amorphous InGaZnO4 (cooled at 270 K/ps), In atom (neighbours O at 2.05, 2.08, 2.10 and 2.24 Å; nearest metal Ga at 2.94 Å; 2.4 Å from the defect) at an O vacancy (charge +1; the missing O was bonded to 2 In and 1 Ga; nearest metals In at 1.1 Å, In at 2.4 Å, Ga at 2.9 Å, Ga at 3.3 Å and Zn at 3.7 Å); LAK on r2SCAN geometries (remark: not checked against measurements; a learned potential made the glass; the structure isn't a minimum in HSE06; the isotropic part lacks core polarization; this form is never the stable one in HSE06); ¹¹⁵In Fermi contact hyperfine coupling: 1071 MHz; A_min(¹¹⁵In) (hyperfine principal value of smallest magnitude): 1014 MHz; principal value of A(¹¹⁵In) with the second-largest magnitude: 1016 MHz; ¹¹⁵In hyperfine coupling tensor principal component (largest in magnitude): 1183 MHz